Simulation summary

With r2SCAN+rVV10, we obtain for Ag(111) slab, initially bare, with O surface coverage of 4.6 atoms per square nanometre (0.86 nm² cell) (remark: a rebuilt layer, which a real surface needn't reach; from a provisional projection) a mean ICOHP of the intact Ag–Ag back bonds before modification, for surface Ag bonded to 1 O of the added atoms of -0.62 eV and an avg. ICOHP (Ag–Ag back bonds, intact), after modification, surface Ag bound to 1 added O of -0.59 eV. With r2SCAN on r2SCAN+rVV10 geometries, we obtain for an Al atom (bonded to 3 O of the surface) of the adsorbed product of the step O-H* + (O)2AlMe* → (O)3Al* + CH4 (earlier: AlMe3 monomer binds at O-H and loses Me as CH4, then the grafted group loses Me as CH4 to another O-H) on amorphous SiO2 surface with OH at an areal density of 4.1 nm⁻² (coverage 0.69 per nm²) (remark: one small patch, and a learned potential made the glass; the surface is metastable, as it has a lower form; the product may have lower forms) a net Bader charge of the aluminum atom in the ground state of 2.47 e, a q_Bader(Al) with the core hole (hole charge included) of 2.91 e and a number of electrons gained by the adsorbate on core-hole formation from Bader analysis, which overestimates the charge transfer of 0.56. With optB88-vdW//rev-vdW-DF2, we obtain for atomic O adsorbed on Si-terminated TaSi2(10-12) precovered with 5.9 O per nm² (1.53 nm² cell) (remark: the same calculation in rev-vdW-DF2 missed its lab check on clean surfaces; the surface itself rearranges) an E_f (vs. H2O(g), H2(g)) of -1.89 eV and an E_ads − E_ads(clean surface), positive if weaker of -0.24 eV. With ωB97M-V/SMD//B3LYP-D4, we obtain for the cleavage of the Ga–Sb bond by H3PO4 in water for the GaCl2(H2O)-SbH2 cluster model of GaSb (3 further explicit waters, etchant at 1 mol/L, a path on which the metal first binds the new group) (remark: this method missed its lab check; includes the metal's uptake of water; the metal may hold too few waters) a G(reactant complex) − G(separated reactants) at 25 °C of 9.8 kJ mol⁻¹, a Gibbs energy of the first transition state relative to the separated reactants (Ga-O forms, Ga-O breaks and 2 H transfers, 25 °C) of 34.0 kJ/mol, a G(first intermediate) − G(separated reactants) at 25 °C (intermediate with the bond intact and a new non-water group on the metal) of -13.4 kJ mol⁻¹, a G(TS2, 2 H transfers) − G(separated reactants) at 25 °C of 71.0 kJ mol⁻¹, a Gibbs free energy of the second intermediate (bond intact, new non-water ligand on the metal) relative to the separated reactants at 25 °C of 29.7 kJ mol⁻¹ and a Gibbs energy of the third transition state relative to the separated reactants (Ga-O forms and Ga-Sb breaks, 25 °C) of 48.9 kJ/mol. With RPBE on rescaled r2SCAN geometries, we obtain for a free-standing [001] NW (diameter 0.58 nm) of HfSi2 [Cmcm] (6 atoms per repeat, as Hf2Si4, 300 K, current along the wire) (remark: not checked against measurements; a lower magnetic state may have been missed) a conductance in the ballistic limit of 5.00 G₀, an area-specific ballistic conductance G_bal/A of 1.42 ×10¹⁵ S/m², a ratio of ballistic conductance per cross-sectional area to that of the bulk of 3.31 and a relative conductivity σ/σ_bulk (constant-τ approximation, same τ for both) of 2.57. Calculations on the band of the Hf-F stretch of F bonded to Hf and Mo (mixed with the symmetric Mo-F stretch of F bonded to Hf and Mo; the highest in wavenumber of 3 such; one mode per cell) at the reacting site after the step MoF6 → MoF5* + F* on m-HfO2(-111) surface without adsorbates (1.3 nm² cell) with r2SCAN+rVV10 (remark: not checked against measurements; other bonds also changed, which the equation doesn't show; the product may have lower forms) yield an I_IR per cell (E ⊥ surface) of 150 km/mol. Calculations on the band of the Ru-C stretch of CH bonded to two C and Ru (mixed with the skeletal bend at CH bonded to two C and Ru; the higher in wavenumber of 2 such; one mode per cell) at the reacting site after the step Ru(chd)(CO)3 → Ru(chd)(CO)2* + CO (chd = 1,3-cyclohexadiene) on hydroxylated α-Al2O3(0001) slab bearing 15.3 bridging OH per square nanometer of surface (1.4 nm² cell) with rev-vdW-DF2 (remark: such values missed their lab check in r2SCAN+rVV10; the product may have lower forms; less sure, as it couples to atoms that were held) yield a harmonic wavenumber of 428 cm^-1. With r2SCAN+rVV10, we obtain for single Sr atom on freestanding GaSe monolayer with one Se vacancy in the top Se layer (at the transition state for passing through) a deformation energy of the sheet of 4.81 eV. Calculations on the silicon-lanthanum pair (Si_Hf–La_Hf) in ordered Hf0.5Zr0.5O2 [Pc] (polar orthorhombic phase, Hf and Zr in alternate (001) planes, charge 0, spin 1/2, about C1 symmetry, nucleus: La with 8 O at 2.32 to 2.91 Å, part of the defect, 4.56 Å from the atom with the most spin) with HSE06 (remark: a lower, rearranged state exists; the isotropic part lacks core polarization) yield a ¹³⁹La A-tensor principal component (smallest in magnitude) of 19.6 MHz, a principal ¹³⁹La hyperfine coupling of second-largest magnitude of 19.7 MHz and a largest-magnitude principal value of the HFC tensor A(¹³⁹La) of 46.1 MHz. With HSE06 ΔSCF on r2SCAN geometries, we obtain for an O atom (neighbours Zn at 2.05 Å (which has 5 O), In at 2.13 Å (6 O), In at 2.14 Å (6 O), In at 2.28 Å (6 O); 2.55 Å from the defect) at an O vacancy holding one H (charge -1; as H on metal; the missing O was bonded to 1 In and 3 Zn; nearest metals Zn at 1.3 Å, In at 2.0 Å, Zn at 2.1 Å, Zn at 2.3 Å and Zn at 3.1 Å) in amorphous In-Zn-O with In:Zn = 1:3 (remark: not checked against measurements; a learned potential made the glass; it may ionize in a larger cell; metals trap two of the electrons, and in HSE06 such forms are almost never as stable as charge +1; without the cell's charged background, about 0.2 eV higher per unit of positive charge) an O 1s chemical shift in binding energy, referenced to the average of all O sites in the defect-free film of -0.57 eV. Calculations on a near-interface Ge dangling bond with two Si and one Ge back-bonds at SiO2 on strain-relaxed Si0.75Ge0.25(001) (0.9 Å into the Si0.75Ge0.25 from interface 1, total charge 0, reaction: Ge• + HCl → Ge-Cl + H) with LC-ωPBE (remark: one path at one site in one model; the released atom ends up bonded, not free; an end point may not be fully relaxed; the path dips below its end; the products have a lower arrangement; not checked against measurements) yield a FS energy referenced to the separated reactants, neutral dangling bond and gas-phase HCl of 0.88 eV. With HSE06 ΔSCF on r2SCAN+rVV10 geometries, we obtain for a C atom (bonded to H and 2 C; one of 5 alike) of intact adsorbed PhSH on hydroxylated monoclinic ZrO2(-111), with 4.5 bridging OH per nm² (coverage 0.75 per nm²) (remark: its lab check passed, but had no case like this; at best metastable, as a reacted form is lower) a C 1s binding energy (referenced to the vacuum level of the adsorbate-free surface, calibrated to one measured line) of 289.75 eV. With BEEF-vdW on rescaled rev-vdW-DF2 geometries, we obtain for interstitial B in the subsurface of Co/Si-terminated CoSi2(110) (1.2 B atoms/nm², most stable site 2.15 to 4.3 Å deep) (remark: the same calculation in rev-vdW-DF2 missed its lab check on pure metals) an absorption energy of B relative to BH3(g) − 3/2 H2(g) (negative = exothermic) of 0.68 eV and an energy relative to adsorbed B of 0.75 eV. Calculations on interstitial O at the core of the 90° Shockley partial dislocation with As core atoms in BAs [F-43m] (Burgers vector 1/6⟨112⟩, line along ⟨110⟩, glide plane (111), core structure: glide set, with the double-period reconstruction, one defect per 13.5 Å of line) with dielectric-dependent r2SCAN hybrid on r2SCAN geometries (remark: the same calculation in r2SCAN missed its lab check in Si; the clean core has a lower form, which was corrected for; the core shifts or is rebuilt, so it depends on the defects' spacing; includes the potential of a charged line, which depends on the cell) yield an E_bind to the dislocation, positive when bound, E_F at 46% of E_g from the valence band maximum, q_core = -2 and q_bulk = 0 of 2.39 eV. Calculations on the reaction Cu* + Cl* + HBr(g) → Cu vacancy + CuBr(g) + HCl(g) at a top Cu atom (originally bonded to 3 Cl) on CuCl(110) surface (1.60 nm² cell) with RPBE//r2SCAN+rVV10 (remark: r2SCAN+rVV10 missed its lab check on which materials etch; the whole slab distorted, so it may not be the real surface) yield a total reaction energy per atom removed of 1.36 eV. With r2SCAN molecular dynamics, we obtain for the recoil ejection of SiCl from the surface of Si(100)-(2×1), with one H on each dimer atom, then modified (H replaced by Cl: 1.7 per nm²) (kick along the outward normal to the group SiCl as a whole, which has 3 Si-Si bonds to the surface and whose Si lies 1.95 Å below the highest atom, 1.18 nm² cell at 0 K, one trajectory after a recoil of 10.16 eV) a rise in potential energy 115.71 fs into the simulation of 8.09 eV and a rise in potential energy 150.91 fs into the simulation of 8.21 eV.